[the spin-polarised Bethe-Salpeter equation (on G0W0's levels from HSE06)] T′-La₂CuO₄ (I4/mmm): lowest d-d exciton energy (BSE) = 2.09 eV
[the spin-polarised Bethe-Salpeter equation (on G0W0's levels from HSE06)] murdochite-type Mg₆MnO₈: lowest d-d exciton energy (BSE) = 3.34 eV